crystal & system & theory & remark & result \\
\hline
reaction H$_{2}$O* + F* → HF* + OH* on Ir(211) precovered with 12.8 F per nm² & supercell area of 1.09 nm² & harmonic transition-state theory on RPBE//rev-vdW-DF2 & the layer rearranges into a higher form than its reference, and a lower one may exist & log10 of the forward reaction rate per site in s⁻¹ at unit coverages and 200 °C -1.7; log10 of the forward reaction rate per site in s⁻¹ at unit coverages and 300 °C 0.9; log10 of the forward reaction rate per site in s⁻¹ at unit coverages and 400 °C 2.7 \\
SiH$_{3}$Cl* → SiH$_{2}$Cl* + H* on tetragonal MoSi$_{2}$(112), Si-terminated, 2.4 (CH$_{3}$)$_{3}$CN nm⁻² precoverage & supercell area of 1.65 nm² & harmonic transition-state theory on optB88-vdW//rev-vdW-DF2 & the same calculation in rev-vdW-DF2 missed its lab check on clean surfaces' barriers & log10 of the rate constant of the forward reaction in s⁻¹ at 200 °C 4.4; log10 of the rate constant of the forward reaction in s⁻¹ at 300 °C 5.5; log10 of the rate constant of the forward reaction in s⁻¹ at 400 °C 6.3; log10 of the reverse rate coefficient in s⁻¹ per surface site at 300 °C, for unit coverages of the reacting species 0.1; base-10 logarithm of the reaction probability per incident gas molecule at 300 °C, if not blocked by the layer -5.9 \\